First-principles data

| Compound | Symmetry | Case | Method | Result |
|---|---|---|---|---|
| orthorhombic Co1 Ge2 Ir1 Ta2 | Pmc21, no. 26 | - | PET-OMat-S (machine-learned potential) | arithmetic mean of the Voigt and Reuss shear moduli 88.78 GPa; VRH Young's modulus 234.9 GPa; highest zone-center phonon frequency of the computed cell 284.4 cm⁻¹; ΔE_mix vs. Pnma TaCoGe and Pnma TaIrGe -3.186 meV per atom; VRH Poisson's ratio 0.323; longitudinal wave velocity of the polycrystalline aggregate 4.921 km s⁻¹ |
| trigonal Ge7 Sn5 | P3, no. 143 | - | r2SCAN meta-GGA | average DOS within approximately ±0.4 eV of the Fermi level 0.079 states/eV per atom |
| Nb11Mo | C2/m | neutral Nb vacancy (site 5 of 5), 36-atom cell, Mo-rich | GGA-PBEsol | ΔEf 3.10 eV |
| orthorhombic Cd1 O2 Rb2 | Pbcn, no. 60 | (001) surface, 6.3 Å slab | PBEsol+D3 | electron affinity χ 0.65 eV |